Compound & Space group & System & Theory & Remark & Result \\
\hline
tungstia & P2$_1$/c, monoclinic & interstitial Ru atom & DFT-HSE06 & further charges may be stable & ZPL energy for hole capture by the +3 charge state 1.88 eV; Franck–Condon relaxation energy on hole trapping by the +3 charge state 1.02 eV; ⟨ħω⟩ (h⁺ capture, initial q = +3) 68 meV; lower bound to the Huang-Rhys S factor for hole capture at a centre in charge state +3 15.1; classical barrier for nonradiative hole capture in charge state +3 0.18 eV; luminescence peak if a centre of charge +3 captures a hole radiatively 0.86 eV \\
wolframite-type magnesium molybdate & - & interstitial H atom & r²SCAN with HSE06 band edges & further charges may be stable & charge-state transition level (+/0) referenced to the VBM 3.06 eV; charge-state transition level (+/0) under the CBM 0.89 eV \\
BaV$_8$O$_{21}$ & P$\bar{1}$, triclinic & interstitial H atom, under the most favorable growth conditions for the defect & r²SCAN with HSE06 band edges & - & formation energy in the +1 charge state with the Fermi level at the valence band maximum -2.21 eV; formation energy in the 0 charge state with the Fermi level at the valence band maximum 0.16 eV \\
BiScO$_4$ & Cmmm, orthorhombic & (010) face, top layer O, then BiScO$_2$ & DFT-r2SCAN & - & calculated E$_g$,surf 0.74 eV \\